First-principles data

## rhombohedral Ca3YRh8 [R3m]
r2SCAN meta-GGA results
width of hyperbolic range: 0.00 eV
mean interband ε2 from 800 to 2500 nm: 51

## monoclinic Sc6P2S3 [C2/m]
r2SCAN meta-GGA results
width of hyperbolic range: 0.00 eV
mean interband ε2 from 800 to 2500 nm: 28

## tetragonal BaMg2ZnIn [I4mm]
r2SCAN meta-GGA results
width of hyperbolic range: 0.00 eV
mean interband ε2 from 800 to 2500 nm: 28

## tetragonal Sn2SbSe [P4/mmm]
r2SCAN+rVV10 results
width of hyperbolic range: 0.00 eV
mean interband ε2 from 800 to 2500 nm: 44

## Ti2AuAl [P4/mmm]
r2SCAN meta-GGA results
width of hyperbolic range: 0.00 eV
mean interband ε2 from 800 to 2500 nm: 29

## La6Co2Pd [P-31m]
r2SCAN+rVV10 results
width of hyperbolic range: 0.00 eV
mean interband ε2 from 800 to 2500 nm: 39

## tetragonal Zr12PdZn3 [P4/mmm]
r2SCAN meta-GGA results
width of hyperbolic range: 0.00 eV
mean interband ε2 from 800 to 2500 nm: 54

## V4W4Mo5 [C2/m]
r2SCAN meta-GGA results
width of hyperbolic range: 0.00 eV
mean interband ε2 from 800 to 2500 nm: 41

## orthorhombic La3Pd2Sn7 [Cmmm]
r2SCAN meta-GGA results
width of hyperbolic range: 0.00 eV
mean interband ε2 from 800 to 2500 nm: 42

## tetragonal La2Ni4AuSn3 [P-4m2]
r2SCAN meta-GGA results
width of hyperbolic range: 0.00 eV
mean interband ε2 from 800 to 2500 nm: 28

## hexagonal Y2Co3Al [P6_3/mmc]
r2SCAN meta-GGA results
width of hyperbolic range: 0.00 eV
mean interband ε2 from 800 to 2500 nm: 44

## orthorhombic Eu2Pt3Si5 [Ibam]
r2SCAN meta-GGA results
width of hyperbolic range: 0.00 eV
mean interband ε2 from 800 to 2500 nm: 41

## tetragonal LuPd2Si2 [I4/mmm]
r2SCAN meta-GGA results
width of hyperbolic range: 0.00 eV
mean interband ε2 from 800 to 2500 nm: 27

## tetragonal Ca2Ir4GaSi3 [P-4m2]
r2SCAN meta-GGA results
width of hyperbolic range: 0.00 eV
mean interband ε2 from 800 to 2500 nm: 37

## tetragonal Au2Zn2Sb [I4/mmm]
r2SCAN meta-GGA results
width of hyperbolic range: 0.00 eV
mean interband ε2 from 800 to 2500 nm: 39

## tetragonal La2AgAl4Ge3 [P-4m2]
r2SCAN meta-GGA results
width of hyperbolic range: 0.00 eV
mean interband ε2 from 800 to 2500 nm: 53

## orthorhombic Mn5Al [Cmmm]
r2SCAN meta-GGA results
width of hyperbolic range: 0.00 eV
mean interband ε2 from 800 to 2500 nm: 37

## Zr2AgZn2 [P4/mbm]
r2SCAN meta-GGA results
width of hyperbolic range: 0.00 eV
mean interband ε2 from 800 to 2500 nm: 32

## tetragonal MgPd2Bi [P4/mmm]
r2SCAN meta-GGA results
width of hyperbolic range: 0.00 eV
mean interband ε2 from 800 to 2500 nm: 36

## rhombohedral Sc4MgPdCu2 [R-3m]
r2SCAN meta-GGA results
width of hyperbolic range: 0.00 eV
mean interband ε2 from 800 to 2500 nm: 30

## Ca2RhZn2 [Immm]
r2SCAN meta-GGA results
width of hyperbolic range: 0.07 eV
mean interband ε2 from 800 to 2500 nm: 26

## 3R-NbSe2 [R3m]
r2SCAN+rVV10 results
width of hyperbolic range: 0.02 eV
mean interband ε2 from 800 to 2500 nm: 3.1

## orthorhombic Zr3Cu [Imm2]
r2SCAN meta-GGA results
width of hyperbolic range: 0.00 eV
mean interband ε2 from 800 to 2500 nm: 52

## orthorhombic Ca3ZnGa [Cmcm]
r2SCAN meta-GGA results
width of hyperbolic range: 0.00 eV
mean interband ε2 from 800 to 2500 nm: 33